With DD-RSH-CAM, we obtain for Mo on In's site in InAl3P4 (P-43m) (an ordered alloy) an emission FWHM at 300 K for hole capture in charge state 0 of 0.29 eV.
With HSE06, we obtain for interstitial Ar in MgAl2O4 spinel (Fd-3m) (remark: not converged with the cell's size; a lower state may be missing; the carriers may be the host's own; a charge may not be stable; this method missed its lab check on levels) a PL band width W(300 K) for electron capture by the +1 state of 1.03 eV.
Calculations on Na on the Al site (Na(Al)) in luzonite Ga0.75Al0.25As (alloy with an ordered atomic arrangement) with DD-RSH-CAM yield a PL band width W(300 K) for electron capture by the -1 state of 0.27 eV.